crystal; system; method; remark; result
a free-standing (010) film of 6 cation layers cut from monoclinic (P21/c) Hf0.5Zr0.5O2; Hf and Zr in alternate planes, with 1 × (O replaced by 2 F) on each face per 27 Å² cell; r2SCAN+rVV10; not checked against measurements; "effective coordination number in cation layer 1, counted from the surface with the higher vacuum level 6.0; effective coordination number in cation layer 2, counted from the surface with the higher vacuum level 6.7; effective coordination number in cation layer 3, counted from the surface with the higher vacuum level 6.8; effective coordination number in cation layer 4, counted from the surface with the higher vacuum level 6.7; effective coordination number in cation layer 5, counted from the surface with the higher vacuum level 6.8; effective coordination number in cation layer 6, counted from the surface with the higher vacuum level 6.0"
unsupported 6-cation-layer slab model of the (11-20) surface of α-Al2O3 (corundum, R-3c); +2% biaxially strained bare slab, indexed to a 4.8 × 4.8 × 13.0 Å cell; r2SCAN+rVV10; not checked against measurements; "effective co-ordination number of cation layer 1, counting inwards from each face and averaging the two 4.4; effective co-ordination number of cation layer 2, counting inwards from each face and averaging the two 5.8; effective co-ordination number of cation layer 3, counting inwards from each face and averaging the two 5.8"